First-principles data

reaction CH3C(C)CH* → CH3CC* + CH* on θ-CuAl2(101) by non-spin-polarized r2SCAN+rVV10//rev-vdW-DF2 (remark: the same calculation in rev-vdW-DF2 missed its lab check; these minima needn't be the lowest) => forward activation energy from the local minimum immediately preceding the transition state 1.141 eV, barrier of the reverse reaction from the nearest minimum on the product side of the transition state 0.335 eV
reaction NH3* → NH2* + H* on η2-CuAl(001) by non-spin-polarized r2SCAN+rVV10//rev-vdW-DF2 (remark: the same calculation in rev-vdW-DF2 missed its lab check; these minima needn't be the lowest) => forward activation energy from the local minimum immediately preceding the transition state 1.195 eV, barrier of the reverse reaction from the nearest minimum on the product side of the transition state 0.757 eV